DFT results

* Ta7Co in Im-3m: HSE density of states within about 0.2 eV of the Fermi level 0.779 states/eV per atom
* As1 Ge2 Mg2 P3 in C2: r²SCAN formation energy -0.39 eV/atom
* Ag1 Cu2 Fr1 S2 in C2/c, chemically ordered, P-1: mBEEF calculated band gap 2.28 eV
* Ni5Cu2Au2 in Immm: PBEsol+DMFT calculated band gap 0.00 eV